When a surface Ti atom (bonded to 5 N, and to Cl of the adsorbate; 0.1 Å below the adsorbate-free surface's top heavy atom; one of 3 alike) beside the adsorbed product of the step AlCl3 → AlCl2* + Cl* on bare TiN(100) surface (0.86 nm⁻² coverage) is calculated with r2SCAN on r2SCAN+rVV10 geometries (remark: the product may have lower forms), the Bader charge of Ti (ground state) is 1.85 e, the Bader charge of Ti (with the core hole, counting its charge) is 1.48 e and the range of the initial-state Ti 2p3/2 shifts over the like atoms (highest less lowest) is 0.35 eV.

We ran DFT (r2SCAN) on a Ga atom (bonded to 4 O; 3.30 Å from the defect) at an O vacancy (charge 0; the missing O was bonded to 4 Ga; nearest metals Ga at 1.5 Å, Ga at 2.0 Å, Ga at 2.3 Å, Ga at 2.4 Å and Ga at 3.3 Å) in amorphous ternary oxide containing indium and gallium in a mole ratio of 1 to 5 (remark: such values missed their lab check; a learned potential made the glass) and found that its quadrupole coupling C_Q of ⁷¹Ga is 26.9 MHz and its field-gradient asymmetry η is 0.56.

When the etch step (*Si)2(*SiH)SiF + F(g) → (*Si)(*SiH)SiF2 + *Si• (F• breaking the Si-Si back bond) on Si(100)-(2×1):H with one H on each dimer atom (in-plane supercell area: 1.18 nm2) is calculated with rev-vdW-DF2//r2SCAN+rVV10 (remark: not checked against measurements), the reaction energy (from the separated reactants to the product) is -3.86 eV.

We ran r2SCAN+rVV10 on a Mg atom (bonded to 6 C, and to O of the surface) of intact adsorbed MgCp2 on dried amorphous SiO2 surface with strained, exposed Si and a free OH density of 1.4 nm⁻² (0.69 nm⁻² coverage) (remark: one small patch, and a learned potential made the glass; the surface is metastable, as it has a lower form; partly dissociated, with a bond stretched by over 18%; at best metastable, as a reacted form is lower) and found that its shortest bond length Mg-C is 2.33 Å, its longest bond length Mg-C is 2.34 Å, its bond length Mg-O (to the surface) is 1.97 Å and its height above the adsorbate-free surface's top heavy atom is 1.4 Å.

When an individual Ag atom on the (110) surface of V is calculated with RPBE (remark: the same calculation in r2SCAN+rVV10 missed its lab check on metal adatoms; the slab's magnetism may be an artefact), the adsorption energy from the free atom (negative if bound) is -2.504 eV.

We ran HISS on P occupying a lattice site of Si with additional H near the interface between a film of HfO2 and its Si(001) substrate (3.1 Å into the silicon from its upper (001) interface with HfO2 (interface 1)) (remark: one site in one model; a metastable level in HSE06; its depth differs with its charge; the same calculation in HSE06 missed its lab check) and found that its transition level above valence band of Si (+1/0) is 0.33 eV.

We ran hybrid DFT (HSE06) on O on C's site with added H near the interface of nitrided SiO2 on the polar faces of 4H-SiC (depth 3.3 Å into 4H-SiC measured from interface 1, the (0001) Si face of 4H-SiC facing nitrided SiO2) (remark: one site in one model; shallow levels aren't counted) and found that its stable charge with the Fermi level at the VBM of 4H-SiC is 3 e and its stable charge with the Fermi level at the CBM of 4H-SiC is -1 e.

When substitutional Bi (Ta site) at the mixed-character 1/2⟨111⟩ dislocation with 71° between line and Burgers vector in cubic tantalum (Ta) (space group Im-3m) (slip vector 1/2⟨111⟩ on (110), line sense along ⟨111⟩, one defect per 8.5 Å of dislocation length) is calculated with DFT-PBEsol (remark: the same calculation in r2SCAN missed its lab check), the binding energy to the dislocation (positive if they attract) is 0.40 eV.

We ran r2SCAN+rVV10 on H-covered cubic TaN(100) at a coverage of 20.8 H atoms/nm², starting from the clean surface (in-plane supercell area: 0.77 nm2) (remark: a rebuilt layer, which a real surface needn't reach; from a provisional projection; r2SCAN+rVV10's magnetism here may be an artefact; the slab may be too thin; the starting surface has a lower form) and found that its mean ICOHP of the intact back bonds to N before the modification (surface Ta bonded to 4 H of the added atoms) is -3.91 eV and its mean ICOHP of the intact back bonds to N after the modification (surface Ta bonded to 4 H of the added atoms) is -2.88 eV.

We ran PBE0-D3(BJ)/SMD//B3LYP-D4 on the reaction of HF with H3O⁺ in water that breaks the Si-O bond of SiH(CH3)2-OSiH3 (cluster model of a silylated oxide or low-k film) (adduct-free direct pathway, 1 M etchant as a preformed complex, 3 added explicit waters) (remark: this method missed its lab check) and found that its Gibbs energy barrier at 25 °C (largest rise from the reactants or any minimum reached first) is 74.5 kJ/mol and its log10 of the Eyring rate per bond in s⁻¹ (25 °C, 1 mol/L of preassociated etchant) is -0.3.

When the surface reaction CH3CH2OH(ads) → CH2CH2OH(ads) + H(ads) on Cp-covered Rh(111) (1.9 Cp nm⁻²) (periodic surface cell of 1.57 square nanometres) is calculated with harmonic transition-state theory on rev-vdW-DF2 (remark: this method missed its lab check on clean surfaces' barriers), the log10 of the forward rate constant in s⁻¹ (200 °C) is 6.0, the log10 of the forward rate constant in s⁻¹ (300 °C) is 7.1, the log10 of the forward rate constant in s⁻¹ (400 °C) is 7.8 and the log10 of the backward rate constant in s⁻¹ (300 °C, per site at unit coverages) is 7.1.

We ran RPBE-D3//r2SCAN+rVV10 on EtSH adsorbed on hydroxylated tetragonal SrTiO3(001), SrO-ended, with 3.3 OH that bridge two Sr and 3.3 lattice OH per nm² (coverage 0.83 per nm², intact) (remark: not checked against measurements; the real surface's reconstruction is left out; the surface is metastable, as it has a lower form; at best metastable, as a reacted form is lower in r2SCAN+rVV10) and found that its adsorption energy (negative if bound) is -0.76 eV.

We ran HSE06-D3(BJ)//r2SCAN+rVV10 on the ligand transfer Cl* + Sn(acac)2 → acac* + SnCl(acac), which hands acac to a top Mg atom (originally bonded to 5 Cl) on MgCl2(10-14) slab (in-plane supercell area: 1.56 nm2) (remark: not checked against measurements) and found that its energy of the most strongly bound state found (relative to the separated reactants) is -1.94 eV and its reaction energy (from the most strongly bound state found to the separated products) is 1.28 eV.

When a hydroxyl's H at interstitial H (charge -1; with two electrons trapped on metals) in amorphous mixed oxide of indium, gallium and zinc in the atomic proportions 2:3:1 is calculated with LAK on r2SCAN geometries (remark: such values missed their lab check, which had only other elements; a learned potential made the glass; some sites may ionize in a larger cell; some sites aren't minima in HSE06; some sites include a lasting rearrangement of the glass; most sites are probably less stable than at charge +1), the size of the quadrupole coupling C_Q of ²H (mean over 34 sites) is 0.221 MHz, the size of the quadrupole coupling C_Q of ²H (lowest of 34 sites) is 0.110 MHz, the size of the quadrupole coupling C_Q of ²H (highest of 34 sites) is 0.294 MHz, the scatter (1σ) of the size of the quadrupole coupling C_Q of ²H (over 34 sites) is 0.050 MHz, the size of the quadrupole coupling C_Q of ²H (mean over the 3 sites where its O is bonded to 2 Ga) is 0.225 MHz and the size of the quadrupole coupling C_Q of ²H (mean over the 6 sites where its O is bonded to 2 In and 1 Ga) is 0.224 MHz.

We ran HISS on Hf_In near the a-HfO2/a-In2O3 interface (6-coordinated site (all O) in amorphous In2O3, 3.0 Å away from interface 1) (remark: one site in one model; a metastable level in HSE06; the glass itself may hold the carrier; includes a wider rearrangement of the stack; involves a charge at which the stack's own anions bond to each other; not converged with the cell's size) and found that its transition level above valence band of amorphous In2O3 (+3/+2) is 1.99 eV.

We ran DFT (LDA) on zinc blende AlN with P on 8.33% of the anion sites (stress-free, Al48P4N44 cell) (remark: not checked against measurements) and found that its energy relative to the wurtzite phase is 41.7 meV per formula unit.